Crystal & Symmetry & System & Theory & Remark & Maximum zone-center phonon frequency (no LO-TO splitting) [cm⁻¹] \\
\hline
AlIn$_{2}$Se$_{2}$S$_{2}$ & C2/m & - & DFT (PBEsol) & without LO-TO splitting & 272 \\
Sn2CSi5 & P-42m & - & HSE06 hybrid DFT & without LO-TO splitting & 569 \\
CaCo$_{2}$SiSb & I4mm & (001) in-plane biaxial strain of -2.4% & r2SCAN meta-GGA & without LO-TO splitting & 412 \\
SrPbS$_{2}$ & R$\bar{3}$m & - & PET-OMat-S (machine-learned potential) & without LO-TO splitting & 233 \\